Computed values

formula	space group	case	method	remark	result
LiCuIn2Te4	I-4	-	r2SCAN meta-GGA	-	ΔEf -0.57 eV per atom
In3Ga5Te3Se5	P3m1	+1.6% biaxial strain in the (11-20) plane, other dimensions held	DFT-LDA	-	calculated energy gap 0.00 eV
NiCuGe2	Pnnm	-	PET-OMat-S (machine-learned potential)	-	bulk modulus B0 119 GPa
Al2PAs	R3m	-	DFT (PBEsol)	-	lowest zone-centre optic mode frequency (negative when imaginary) 85.49 cm⁻¹
fluorite-type LaH2	Fm-3m	-	PET-OMat-S (machine-learned potential)	-	lowest zone-centre optic mode frequency (negative when imaginary) 796.1 cm⁻¹
Co2Pd2Ni	R3m	-	DFT (PBEsol)	-	volume 12.3 Å3/atom
ordered LiTa0.5Nb0.5O3	R3	+2.4% uniaxial strain along [11-20]	DFT (PBEsol)	-	direction-averaged hole mass mh (harmonic mean) 2.063 mₑ; ΔE vs. the undeformed cell 3.189 meV/atom; uniaxial stress σ (positive in tension) 4.402 GPa
NaTi2CAs	P4mm	on the lattice of NaTi2CP	MACE-MPA-0 (machine-learned potential)	without LO-TO splitting	maximum zone-center phonon frequency (no LO-TO splitting) 483 cm⁻¹
ScY2AlN4	P-42m	-	DFT (PBE)	-	lowest zone-centre optic mode frequency (negative when imaginary) 135.5 cm⁻¹
CaSrO4	I422	-	HSE06 hybrid DFT	-	calculated lowest direct bandgap 4.958 eV
In2AlP3	P3m1	-	DFT (PBEsol)	-	calculated lowest direct bandgap 1.164 eV
Hg2SSe	P3m1	-2.25% biaxial strain in the (0001) plane	PET-OMat-S (machine-learned potential)	-	lowest zone-centre optic mode frequency (negative when imaginary) 22.51 cm⁻¹